Simulation summary

Compound	Symmetry	Case	Theory	Remark	Ionization potential [eV]
(100)-oriented zircon-type lutetium vanadate surface	-	10.5 Å thick film	HSE06 hybrid DFT	-	8.4
S2 Se4 Zr3	-	neutral Zr vacancy defect (next to 4 S and 2 Se) in a sheet, periodic cell with 27 atoms	HISS	doubtful	7.1
(100)-oriented orthorhombic Ba2 Bi2 Zn1 surface	Cmc2_1, No. 36	9.7 Å thick film	EV93	-	3.1
(110)-oriented cubic N2 Si1 surface	Pa-3, No. 205	7.9 Å thick film	r2SCAN meta-GGA	-	5.7
LaAlO3	C2/c	(010) surface, 9.8 Å film	DFT (PBEsol)	-	5.4
(010)-oriented orthorhombic cesium diiodobromide surface	Pnma, No. 62	13.1 Å thick film	TM	-	5.8
(110)-oriented orthorhombic H6 Pt1 Sr2 surface	Cmce, No. 64	10.2 Å thick film	N12-SX	-	4.2
ZnHfN2	I-42d	(110) surface, 5.0 Å film	DFT (PBEsol)	-	3.8
(11-20)-oriented trigonal B3 Ga1 N3 P1 surface	P3m1, No. 156	7.2 Å thick film	WC	-	4.7
(100)-oriented orthorhombic ordered Rb0.5Li0.5Cl surface	Cmcm, No. 63	6.1 Å thick film	r2SCAN meta-GGA	-	6.4
(100)-oriented orthorhombic Na2 Pt1 Se2 surface	Cmc2_1, No. 36	7.4 Å thick film	r²SCAN+rVV10	-	4.2
MgZnSe2	Pna21	(010) surface, 8.2 Å film	r²SCAN+rVV10	-	6.4